{"compound": "Sb₂Te₃", "system": "Sb PKA, tetradymite structure, 6-fold coordinated by Te, 140-atom supercell at 0 K, r2SCAN+rVV10 lattice constants, recoil ~3° from [11-20] and 43° from a bond direction, impact parameter 0.2 Å with the Sb atom 4.3 Å ahead, single trajectory at 7.57 eV recoil energy", "method": "r2SCAN molecular dynamics", "recoil atom kinetic energy after 8.04 fs [eV]": 7.39, "recoil atom kinetic energy after 11.33 fs [eV]": 7.21, "recoil atom kinetic energy after 18.04 fs [eV]": 6.63, "recoil atom kinetic energy after 25.1 fs [eV]": 5.72, "recoil atom kinetic energy after 36.98 fs [eV]": 3.85, "recoil atom kinetic energy after 52.15 fs [eV]": 1.90}